triclinic Ag16Hg8NiSi7O32 (P1) was studied in r2SCAN, where its magnetic moment equals 0.00 μB/atom.
Within r2SCAN, orthorhombic lanthanum borate (LaBO3) (Pnma) is found to have a shear modulus of 52 GPa and a Young's modulus of 135 GPa.
Pd8Ge2Sb (C2/m) was studied in r2SCAN, where its formation energy equals -0.45 eV/atom.
Within r2SCAN, LaCeNiPt (Amm2) is found to have an elongation of the equilibrium shape of 1.1, a flatness of the equilibrium shape of 1.06, a share of the equilibrium shape on its main form of face of 39 %, a mean surface energy of the equilibrium shape of 0.871 J/m², a formation energy of a 5 nm particle of -0.567 eV per atom and a sphericity of the equilibrium shape of 0.90.
monoclinic Ca2ZnGe2 (C2/m) was studied in r2SCAN, where its formation energy equals -0.64 eV/atom.
triclinic Be8CoAl8Si7N24 (P1) was studied in PBE0 (remark: the magnetic order is undecided), where its magnetic moment equals 0.10 μB/atom.
Within PBEsol, tetragonal Rh2InGa(103) (P4/mmm) is found to have a surface energy of 1.54 J/m2.
Within revTPSS, orthorhombic ZnTi6N4 (Cmcm) is found to have a density of 5.51 g/cm³ and a states at Fermi level of 0.48 per eV per atom.
rhombohedral ErBiO3 (R3c) was studied in HSE06 (remark: 4f moments left out), where its magnetic moment equals 0.00 μB/atom.
Within r2SCAN+U, orthorhombic MnVO4 (Cmcm) is found to have a magnetic moment of 0.00 μB/atom.
Within r2SCAN, the (10-11) surface of AlB2-type ScB2 (P6/mmm) (remark: on (10−11), next to Sc) is found to have a barrier to splitting adsorbed H2 in r2SCAN of 0.25 eV, a barrier to splitting gaseous H2 in r2SCAN of 0.082 eV and a transition-state energy for splitting H2 in r2SCAN of 0.08 eV.
hexagonal Pt2InSn(11-20) (P6_3/mmc) was studied in r2SCAN, where its work function equals 4.62 eV.
Within r2SCAN, LaIrO4 (P21/c) is found to have a largest atomic moment of 0.49 μB, a magnetisation of 0.00 T and a lead of parallel spins over the best other order of -46 meV per magnetic atom.
tetragonal AgCuHgSiSe4 (I-4) was studied in HSE06, where its calculated least direct gap equals 0.86 eV and its calculated band gap with spin-orbit coupling equals 0.79 eV.
Within r2SCAN, hexagonal Zr2Fe3Ge(11-21) (P6_3/mmc) is found to have a surface energy of 2.24 J/m2.
A (11-1) slab of monoclinic dilead molybdate (Pb2MoO5) (C2/m) was studied in r2SCAN+rVV10, where its ionization potential equals 5.17 eV.
Within r2SCAN, monoclinic YAsO3(11-1) (P2_1/m) is found to have a surface energy of 0.38 J/m2.
Within r2SCAN, hexagonal antiperovskite Ba3SbN (P6_3/mmc) is found to have a magnetic moment of 0.00 μB/atom.
orthorhombic LiGe3P3 (Pmc2_1) was studied in r2SCAN, where its formation energy equals -0.21 eV/atom.
Within RPBE, rhombohedral MgAg6Zn6(13-41) (R-3) (remark: on (13−41), next to Zn) is found to have a barrier to splitting adsorbed O2 in RPBE of 0.37 eV.
Within G0W0@r2SCAN, rhombohedral SrAl2Sb2O7 (R32) is found to have a calculated band gap by G0W0 of 5.56 eV.
Within r2SCAN, tetragonal ReAl (P4/nmm) is found to have a formation energy of -0.36 eV/atom.
Within r2SCAN, tetragonal Sr4As2O (I4/mmm) is found to have a density of 4.46 g/cm³, an energy above competing phases of -41 meV/atom and a cohesive energy of 4.10 eV/atom.
Within r2SCAN, cubic La6FeSn2 (Fm-3m) is found to have a magnetic moment of 0.00 μB/atom.